DFT results

formula  space group  case  functional  binding energy from the valence band top [eV]
C3 Mn1 N3 Rb1  P2₁/c, No. 14  C 1s core level  HSE  283.55